Calculated properties

formula & symmetry & system & functional & remark & result & lab value \\
\hline
rhombohedral Bi2Te3 & R-3m & Ca on Bi's site & r2SCAN+rVV10 with HSE06 band edges + a hydrogenic model with r2SCAN's band mass & spin-orbit coupling matters here, and is left out; this method missed its lab check & (0/−) acceptor level above the valence band 0.00 eV; (0/−) acceptor level below the conduction band 0.84 eV & - \\
isolated gallium adatom on an unsupported 2H-WS₂ monolayer & - & - & r2SCAN+rVV10 & a shallow level, mostly set by the cell's size; depends on the cell's size; such values missed their lab check & (+/0) donor level above the valence band 1.53 eV; (+/0) donor level below the conduction band 0.44 eV; ε(+1/0) vs. vacuum -4.42 eV & - \\
β-silicon carbide & - & Fe substituting for Si (FeSi), net spin 3 μB at charge +1 and 4 μB at charge 0 & DFT-HSE06 & - & (+/0) donor level above the valence band 0.55 eV; (+/0) donor level below the conduction band 1.67 eV & - \\
monoclinic zirconium dioxide & P2₁/c, no. 14 & F substituting for O (FO), on the 4e site with 3 Zr + 1 O neighbours at a mean 2.21 Å & DFT-HSE06 & the host's gap may be too narrow; this method missed its lab check & (+/0) donor level above the valence band 5.13 eV; (+/0) donor level below the conduction band 0.16 eV & - \\
zinc blende ZnS & - & Ni substituting for Zn (NiZn) & r2SCAN with HSE06 band edges & less sure for a partly filled d or f shell; the host's gap may be too narrow; this method missed its lab check & (+/0) donor level above the valence band 0.48 eV; (+/0) donor level below the conduction band 2.90 eV; (0/−) acceptor level above the valence band 2.27 eV; (0/−) acceptor level below the conduction band 1.10 eV & ZnS (phase not stated): defect level above the valence band = 0.75 eV (for Ni, donor (0/+), substitutional on cation site), defect level above the valence band = 2.48 eV (for Ni, single acceptor (0/-)) \\
alpha-quartz SiO2 & P3221 & Zr on Si's site next to a vacancy of O, net spin 1 μB at charge +1 and 0 μB at charge 0 & DFT-r2SCAN & one charge is never the lowest (negative U); this method missed its lab check & (+/0) donor level above the valence band 1.97 eV; (+/0) donor level below the conduction band 4.64 eV & - \\
Al₃YN₄ & Cm, no. 8 & Rh substituting for Al (RhAl), an ordered alloy, on the 2a site with 4 N neighbours at a mean 1.95 Å & DD-RSH-CAM & less sure for a partly filled d or f shell & (2+/+) double donor level above the valence band 1.12 eV; (2+/+) double donor level below the conduction band 3.14 eV; (+/0) donor level above the valence band 1.49 eV; (+/0) donor level below the conduction band 2.77 eV; (0/−) acceptor level above the valence band 2.30 eV; (0/−) acceptor level below the conduction band 1.96 eV & - \\
wurtzite zinc oxide & P6₃mc, no. 186 & In–vacancy complex (InZn–VO), in its lowest form at each charge & DD-r2SCAN & the pair may not be bound; its two charges lie on unlike sites or axes; not checked against measurements & (3+/+) transition level above the valence band 1.09 eV; dε(+3/+1)/dP, referenced to the VBM -69 meV/GPa; pressure coefficient of the (+3/+1) transition level relative to the conduction band, as depth below the CBM 85 meV/GPa & - \\
Si2CN4 & Aea2 & Pt on Si's site & DD-RSH-CAM & spin-orbit coupling matters here, and is left out; less sure for a partly filled d or f shell; the carriers may be the host's own; a charge may not be stable & (2−/3−) triple acceptor level above the valence band 5.80 eV; (2−/3−) triple acceptor level below the conduction band 1.66 eV; (3−/4−) transition level above the valence band 6.59 eV; (3−/4−) transition level below the conduction band 0.86 eV & - \\
extra Ir atom in organosilicate glass (SiCOH), CH₂ bridge fraction 25% & - & mean over cells' lowest sites & PBEsol on r2SCAN geometries & not checked against measurements; the glass is a bond-switching model; inside a band & (3+/+) transition level above the valence band -0.92 eV & - \\
cubic yttria & - & Hf substituting for Y (HfY), on the Y site with 6 O neighbours at a mean 2.28 Å, net spin 1 μB at charge 0 and 0 μB at charge -1, in a metastable form at charge -1 & DFT-HSE06 & the host itself traps this carrier about as well & (0/−) acceptor level above the valence band 5.60 eV; (0/−) acceptor level below the conduction band 0.06 eV & - \\
monoclinic hafnia & P2₁/c, no. 14 & Ta–H complex (Ta_Hf–Hᵢ), in its lowest form at each charge & DFT-r2SCAN & the pair may not be bound; not checked against measurements & (2+/0) transition level above the valence band 2.85 eV; dε(+2/0)/dP, referenced to the VBM 6 meV/GPa; pressure coefficient of the (+2/0) transition level relative to the conduction band, as depth below the CBM -1 meV/GPa & - \\